{"formula": "diamond cubic Si", "sg": "Fd-3m", "case": "Nb_i center, charge +2, spin 3/2, about Td symmetry, nucleus: Nb with 10 Si at 2.49 to 2.79 Å, part of the defect and with the most spin", "xc": "HSE06", "remark": "sensitive to the k-mesh", "integrated spin magnetization in the atom's Voronoi volume [electrons]": 1.305, "atomic s spin population ρs (PAW sphere) [electrons]": 0.010, "site-projected net spin of p character (PAW sphere) [electrons]": 0.011, "d-projected spin magnetization within the atom's PAW sphere [electrons]": 1.101}